formula & case & method & dipole change Δp along the outward normal, adsorbed products vs. surface before the step [e Å] \\
\hline
bare wurtzite ZnO(10-10) & reaction H2O → OH* + H* (dissociative adsorption), 1.34 nm² cell & r2SCAN+rVV10 & 0.17 \\